DFT results

Within transition-state theory on r2SCAN+rVV10, the reaction [C10H22Si]H* + RuO4 → [C10H22Si]ORuO2(OH)* at a full inhibitor layer of (dimethylamino)dimethyl(octyl)silane (bound by SiMe2(nOct)(NMe2) + H* → SiC10H23* + C2H7N; 0.7 per nm²) on methylated amorphous SiO2 (a model of SiOCH), with 2.8 Si-CH3 and 1.4 OH per nm² (1.45 nm² cell, gas at 10 Pa) (remark: not checked against measurements; one patch of a glass that a learned potential made; the product can fall back, so it assumes a further step that takes 1 s; the slab may have a lower form; with estimated vibrations) is found to have a log10 of the net rate per site in s⁻¹, ignoring competing reactions (150 °C) of -5.3, a log10 of the net rate per site in s⁻¹, ignoring competing reactions (250 °C) of -5.1 and a log10 of the net rate per site in s⁻¹, ignoring competing reactions (350 °C) of -6.3. Within transition-state theory on rev-vdW-DF2//r2SCAN+rVV10, the reaction [C6H17N2Si]* + Ru(tmm)(CO)3 → [C6H17N2Si]Ru(tmm)(CO)2* + CO (Ru(tmm)(CO)3 = tricarbonyl(trimethylenemethane)ruthenium) at a full inhibitor layer of bis(dimethylamino)dimethylsilane (bound by SiMe2(NMe2)2 → SiC6H17N2* + ½ H2; 1.9 per nm²) on bare Ru(0001) (1.57 nm² cell, gas at 10 Pa) (remark: not checked against measurements; an unconfirmed saddle; with estimated vibrations) is found to have a log10 of the net rate per site in s⁻¹, ignoring competing reactions (150 °C) of -19.1, a log10 of the net rate per site in s⁻¹, ignoring competing reactions (250 °C) of -15.7 and a log10 of the net rate per site in s⁻¹, ignoring competing reactions (350 °C) of -13.4. Within transition-state theory on ωB97M-V//r2SCAN+rVV10, the reaction N-H* + Mo(NMe2)4 → N-Mo(NMe2)3* + HNMe2 (Mo(NMe2)4 = tetrakis(dimethylamido)molybdenum) on amorphous Si3N4 with 4.3 NH2 and 4.3 NH per nm² (1.16 nm² cell, gas at 10 Pa) (remark: r2SCAN+rVV10 missed its lab check on sticking probabilities; a structure isn't fully relaxed; its edge-sharing tetrahedra may be unusually reactive; one patch of a glass that a learned potential made; the adsorbed and transition states count from slightly different forms of the surface; the slab has a lower form) is found to have a log10 of the net rate per site in s⁻¹, ignoring competing reactions (150 °C) of -0.8, a log10 of the net rate per site in s⁻¹, ignoring competing reactions (250 °C) of -1.2, a log10 of the net rate per site in s⁻¹, ignoring competing reactions (350 °C) of -1.4 and a log10 of the net rate per site in s⁻¹, ignoring competing reactions (450 °C) of -1.6.